| crystal | system | theory | remark | result |
|---|---|---|---|---|
| otherwise H-saturated Ge(110) | reaction GeH3SiH3(g) → GeH3* + SiH3* (dissociative adsorption) at two bonded surface atoms (bare Ge and bare Ge), 1.36 nm² cell | HSE06-D3(BJ)//r2SCAN+rVV10 with a ωB97M-V cluster correction | r2SCAN+rVV10 missed its lab check on barriers; a lower path may exist | activation barrier (from the adsorbed state) 0.71 eV; transition-state energy (relative to the separated reactants) 0.18 eV; overall barrier (largest rise from any state to a later one) 0.71 eV |
| Si(100)-(2×1) surface with every surface dimer terminated by one Cl per atom | etch step (*O)2(*SiCl)SiCl + Cl(g) → (*O)2SiCl2 + *SiCl• (Cl• breaking the Si-Si dimer bond; O inserted in two of its back bonds), 1.18 nm² cell | HSE06-D3(BJ)//r2SCAN+rVV10 with a ωB97M-V cluster correction | r2SCAN+rVV10 missed its lab check on barriers; a lower path may exist; its electronic state is in doubt; semilocal DFT tends to lower or remove radicals' barriers | activation barrier (from the adsorbed state) 0.62 eV; reverse barrier 2.48 eV |
| silanol-terminated alpha-quartz SiO2 (0001) surface, 9.7 OH nm⁻², all geminal | etch step (*O)2Si(OH)2 + HF(g) + HF(g) → (*O)2SiF(OH) + HF(g) + H2O(g) (HF replacing OH, with a second HF as the proton's relay), 1.44 nm² cell | ωB97M-V//r2SCAN+rVV10 with a CCSD(T) cluster correction | r2SCAN+rVV10 missed its lab check on barriers | activation barrier (from the adsorbed state) 0.97 eV |